Computed values

[r2SCAN+U] O7Sr3TaTi (No. 44): cell volume per atom = 13.6 Å³/atom